{"compound": "hexagonal intermetallic Ca2La3Pb3", "space_group": "P63/mcm, No. 193", "method": "DFT-r2SCAN", "net moment [μB per atom]": 0.12}
{"compound": "hexagonal intermetallic ScCuSn", "space_group": "P63mc, No. 186", "method": "DFT-PBE", "net moment [μB per atom]": 0.00}
{"compound": "tetragonal intermetallic KIrIn5", "space_group": "P4/mmm, No. 123", "method": "DFT-r2SCAN", "net moment [μB per atom]": 0.00}
{"compound": "tetragonal thallium indium sulfide (Tl4InS3)", "space_group": "I4/m, No. 87", "method": "r2SCAN+rVV10", "net moment [μB per atom]": 0.00}